Simulation summary

revPBE+D3 run on MgAgAs-type ErPdSb finished: bulk modulus = 103 GPa
r2SCAN+D4 run on perovskite KNiF3 finished: bulk modulus = 87 GPa [measured: bulk modulus = 85.07 GPa (perovskite, 298 K, adiabatic, ultrasonic pulse)]
rev-vdW-DF2 run on YAG (Y3Al5O12) in Ia-3d finished: bulk modulus = 177 GPa [measured: bulk modulus = 186 GPa (garnet)]
r2SCANh run on CaGeO3 perovskite in Pnma finished: bulk modulus = 209 GPa [measured: bulk modulus = 194 GPa (GdFeO3-type perovskite, isothermal, from high-pressure compression)]